formation of [Ru(C2H3O2)2(H2O)4] from [Ru(C2H3O2)(H2O)5]⁺ and C2H3O2⁻ in aqueous solution with loss of H2O, ligand, in any protonation state: acetate | PBE0-D3(BJ)/SMD//B3LYP-D4 with 12 explicit outer waters (remark: the same calculation in ωB97M-V/SMD missed its lab check; the method's mean absolute error on like measurements is 3.3 log units) | base-10 logarithm of the binding constant K at 25 °C 4.5
clean Ir(111), N atom (in C8H24N4Ta; bonded to 2 C and Ta; one of 2 alike) of the adsorbed product of the step Ta(NMe2)5 → Ta(NMe2)4* + NMe2*, coverage 0.98 per nm² | RPBE ΔSCF on r²SCAN+rVV10 geometries (remark: its lab check passed, but had no case like this; the product may have lower forms; a charge-transfer final state, so the main line may lie higher) | E_B(N 1s) (E_F = 0, calibrated to one experimental line) 397.93 eV
clean Mo(110), band of the bend of CH bonded to two C and two Mo (mixed with the bend of CH bonded to two C and Mo; C-C stretch of CH bonded to two C and Mo; the 3rd highest in wavenumber of 5 such; one mode per cell) at the reacting site after the step C5H5* → C5H4* + H* (earlier: Cp is adsorbed alone), 1.1 nm² cell | PBEsol (remark: not checked against measurements; the product may have lower forms) | absolute IR intensity A per cell (E-field perpendicular to the surface) 2.9 km/mol
gaseous SiCl3(iPr-amd), name: trichloro(N,N'-diisopropylacetamidinato)silane | G0W0@ωB97X-D3(BJ)//ωB97X-D3(BJ) (remark: not checked against measurements) | binding energy of occupied level 24, counted from the highest, with levels of like energy grouped 21.0 eV | binding energy of occupied level 25, counted from the highest, with levels of like energy grouped 22.7 eV | binding energy of occupied level 26, counted from the highest, with levels of like energy grouped 24.0 eV | binding energy of occupied level 27, counted from the highest, with levels of like energy grouped 24.1 eV | binding energy of occupied level 28, counted from the highest, with levels of like energy grouped 24.3 eV | binding energy of occupied level 29, counted from the highest, with levels of like energy grouped 24.4 eV
reaction SiHCl3* → SiHCl2* + Cl* on Si-terminated PtSi(011) (axes b < a < c) precovered with 6.3 Cl per nm², 1.58 nm² cell | r²SCAN+rVV10//rev-vdW-DF2 (remark: the same calculation in rev-vdW-DF2 missed its lab check on clean surfaces' barriers; the layer rearranges into a higher form than its reference, and a lower one may exist; the barrier may be too high, as the path starts above the reactants' lowest state; the surface itself rearranges) | reverse activation energy relative to the separately adsorbed products 1.61 eV
Pbcn ZrO2 (010) slab in vacuum (6 cation layers), indexed on a 5.0 × 5.6 × 5.2 Å cell, with 2 H2O taken up on each face per 26 Å² cell | HSE06 on r²SCAN+rVV10 geometries (remark: not checked against measurements; the Pbcn crystal isn't quite a minimum; the bare film is only metastable; it may have no barrier to the lower form; sensitive to the arrangement of H; only metastable) | change in ionization potential relative to the bare film (from the bulk VBM, averaged over both surfaces) 1.22 eV
β-Ga2O3 in C2/m, pair made of the hydrogen interstitial and carbon at the oxygen position, on the O site with 3 Ga neighbours at a mean 1.91 Å, net spin 1 μB at charge 0 and 0 μB at charge -1 | r²SCAN + one-dimensional multiphonon theory with HSE06 coupling (remark: one charge is never the lowest (negative U); the host also self-traps holes; other routes probably dominate; such values missed their lab check badly, and real capture can be far faster) | hole capture cross section by direct multiphonon emission at room temperature for the defect in charge state -1 5.9e-16 cm²
wurtzite GaN in P63mc, molybdenum at the gallium position, charge +2, spin 1/2, about Cs symmetry, nucleus: Ga with 4 N at 1.92 to 2.03 Å, 3.27 Å from the atom with the most spin | r²SCAN on HSE06 geometries (remark: the isotropic part lacks core polarization; in a test radical the isotropic part was over 25% off the all-electron value) | ⁶⁹Ga isotropic hyperfine coupling 4.70 MHz | b(⁶⁹Ga) (axial hf term, A∥ = a + 2b) -0.67 MHz
zinc-blende GaAs, pair made of a gallium vacancy and tellurium at the arsenic position, charge -1, spin 1/2, about Cs symmetry, nucleus: As with 3 Ga at 2.45 Å, with the most spin | r²SCAN on HSE06 geometries (remark: sensitive to the k-mesh; rough, as it's sensitive to the k-mesh) | arsenic-75 quadrupolar coupling constant C_Q 58.4 MHz
zero-bias MIM junction of FE ZrO2(001) (Pca2_1) with Mo(110) on both sides, 8 cation planes thick, bcc Mo strained to fit the film, abrupt single-domain model, polarization counted from cubic fluorite, with 1/2 F added for each outermost cation at its top interface, polarized toward the top interface, at the interface that the polarization points toward | r²SCAN+rVV10 (remark: not checked against measurements) | maximum height of the film's O atoms above its outermost cation plane 1.23 angstrom
wurtzite Zn0.67Mg0.33O(0001) film sandwiched between Ti-terminated TiC(111) electrodes under short-circuit conditions, 8 cation planes thick, ordered alloy with zigzag chains of the rarer cation, rock-salt TiC strained to fit the film, single domain | r²SCAN+rVV10 (remark: not checked against measurements; the electrode is strained by up to 6.1%; an interface reacted; carriers spilled into the film in r2SCAN+rVV10, so barriers and fields reflect a pinned band edge, not the interface) | E_z in the film (+z along the out-of-plane polarization) 7.1 MV/cm
reaction SiH3N(CH3)2* → N(CH3)2* + SiH3* on Si-terminated MnP-type RhSi(011) (axes b < a < c) precovered with 3.8 N(CH3)2 per nm², 1.58 nm² cell | r²SCAN+rVV10//rev-vdW-DF2 (remark: the same calculation in rev-vdW-DF2 missed its lab check on clean surfaces' barriers; the layer rearranges into a higher form than its reference, and a lower one may exist; only an estimate, as no saddle converged; it binds differently on the clean surface) | ΔE_TS relative to the clean surface (gas-phase reference for both) 0.88 eV
hydroxylated α-cristobalite SiO2(101) with 4.9 single silanols per nm², reaction O-Co(C5H5)* + NH3 → O-Co(NH2)* + CpH (co-reactant's ligand exchange; following O-H* + CoCp2 → O-Co(C5H5)* + CpH; the grafted Co is bonded to one O and one OH of the surface), 1.63 nm² cell | transition-state theory on r²SCAN+rVV10 (remark: this method missed its lab check on barriers; a spin crossing wasn't calculated; the products lie above the transition state; the reference surface isn't in its lowest form) | log10 of the rate constant in s⁻¹ from the adsorbed state at 100 °C -9.6 | log10 of the rate constant in s⁻¹ from the adsorbed state at 200 °C -5.2 | log10 of the rate constant in s⁻¹ from the adsorbed state at 300 °C -2.3 | log10 of the rate constant in s⁻¹ from the adsorbed state at 400 °C -0.3
amorphous InGaZnO_x (In/Ga/Zn molar ratio 3/1/2), O atom (bonded to 1 In, 1 Ga and 1 Zn; 2.79 Å from the defect) at an O vacancy (charge +2; the missing O was bonded to 4 In; nearest metals In at 2.3 Å, In at 2.4 Å, In at 2.5 Å, In at 2.6 Å and Ga at 3.5 Å) | r2SCAN (remark: such values missed their lab check; a learned potential made the glass) | ¹⁷O quadrupole coupling constant (C_Q) 5.55 MHz | asymmetry η_Q of the quadrupole coupling tensor 0.65
H penetration into Ru(10-11), the most weakly bound atom of an adsorbed layer of 10.6 H atoms/nm² (7 per cell), with the others left on the surface, from its most stable site up to 2.15 Å deep to that 2.15 to 4.3 Å deep | BEEF-vdW on rescaled rev-vdW-DF2 geometries (remark: not checked against measurements) | overall classical barrier height (ZPE excluded) 0.68 eV
Al(hfac) adsorbed on Al-terminated θ-CuAl2(001) precovered with 8.2 F per nm², 1.83 nm² cell, hfac: hexafluoroacetylacetonate | rev-vdW-DF2 (remark: the surface itself rearranges; may include a further rebuilding of the surface) | maximum C-F bond length within the adsorbate 1.37 angstrom
zinc-blende SiGe in F-43m, Cr on Si's site, an ordered alloy, charge 0, spin 1, about Td symmetry, nucleus: Cr with 4 Ge at 2.48 Å, part of the defect and with the most spin | PBEsol on HSE06 geometries (remark: transition-metal guests' couplings missed their lab check; may be spin-contaminated; the orbital term is left out, and may be large) | ⁵³Cr isotropic HFCC a_iso 12.1 MHz | anisotropic hyperfine constant b of ⁵³Cr (A∥ = a + 2b) 0.00 MHz
Ti-site co-substituted α-PbO2-type TiO2 (1 Y + 1 Sb, 16-f.u. cell), lowest arrangement found, stress-free, space group P1 | r²SCAN+rVV10 (remark: not checked against measurements; the α-PbO2-type cell's phonons weren't tested) | shortest unit-cell edge 4.594 angstrom | second-longest lattice constant 4.943 angstrom | largest of the lattice constants a, b and c 5.530 angstrom | formula-unit volume 31.39 Å³ | max. displacement from ideal site 0.33 angstrom
the product complex of the gas-phase abstraction Ir(MeCp)(chd) + O → Ir(cyclo[CH2CHCHCHCHCH])(MeCp) + OH, triplet; chd: 1,3-cyclohexadiene | PBE0-D3(BJ)//ωB97X-D3(BJ) (remark: not checked against measurements) | H_rel (298 K, separated reactants as zero) -235.4 kJ/mol
hexagonal La2O3 in P-3m1, carbon at the oxygen position, net spin 0 μB at charge +4 and 1 μB at charge +3, in a metastable form at charge +3 | r2SCAN (remark: it has rearranged away from the named sites; one charge is never the lowest (negative U); the host also self-traps holes; such energies were too low in their lab check) | vertical PL energy, valence band hole captured by the defect at q = +3 1.28 eV | vertical photoionization energy for hole emission from charge state +4 3.79 eV
scission of surface-bound CH3CO into surface-bound CH3 and CO on Rh(100) | optB88-vdW//rev-vdW-DF2 (remark: not checked against measurements) | surface reaction energy ΔE, each adsorbate in its own cell -0.16 eV
first transition state of silicon wet etching by OH⁻, modelled as aqueous cleavage of the Si-Si bond of the cluster Si(SiH3)2(OH)-SiH3, no further explicit waters, etchant at 1 mol/L, associative path; at this point: Si-O forms and H transfer | B3LYP-D4/C-PCM | Si–Si_LG distance (LG: leaving group) 2.345 angstrom | absolute value of the imaginary frequency 194 cm⁻¹ | r(Si–O, forming) 2.444 angstrom | angle between the forming bond and the leaving-group bond 83 deg
initially bare rutile SnO2(110), after adsorbing 1.6 HBr per nm², 1.29 nm² cell | r²SCAN+rVV10 (remark: sensitive to the slab's thickness) | average Bader charge on added H atoms coordinated to 1 O 0.62 e | average H-O distance for added H with 1 bonded O neighbors 0.973 angstrom
baddeleyite-type HfO2, pair made of an oxygen vacancy and carbon at the oxygen position, on the O site with 3 Hf neighbours at a mean 2.08 Å and the O site with 3 Hf neighbours at a mean 2.08 Å, net spin 1 μB at charge +3 and 0 μB at charge +2, in a metastable form at charge +2 | HSE06 (remark: it has rearranged away from the named sites; one charge is never the lowest (negative U); such values missed their lab check) | spectral width of the emission at T = 0 K (e⁻ capture, initial q = +3) 0.46 eV